DFT results

MgO (Fm3̄m), gold replacing magnesium (AuMg), charge +2, spin 1/2, about D4h symmetry, nucleus: Mg with 6 O at 2.04 to 2.11 Å, 4.29 Å from the atom with the most spin, mean of 2 alike by DFT-HSE06 => e²qQ/h for ²⁵Mg -0.76 MHz, N↑ − N↓ in the atom's Voronoi cell 0.011 electrons, s-projected spin magnetization within the atom's PAW sphere 0.001 electrons, p-projected spin magnetization within the atom's PAW sphere 0.003 electrons, integrated d spin density inside the atomic PAW sphere 0.002 electrons
wurtzite AlN (P6₃mc), titanium–magnesium defect pair (TiAl–MgAl), charge +1, spin 1/2, about Cs symmetry, nucleus: Mg with 4 N at 1.98 to 2.21 Å, part of the defect, 2.21 Å from the atom with the most spin by DFT-HSE06 => e²qQ/h for ²⁵Mg 19.7 MHz, EFG asymmetry parameter η 0.38, N↑ − N↓ in the atom's Voronoi cell 0.027 electrons, s-projected spin magnetization within the atom's PAW sphere -0.003 electrons, p-projected spin magnetization within the atom's PAW sphere 0.008 electrons, integrated d spin density inside the atomic PAW sphere 0.005 electrons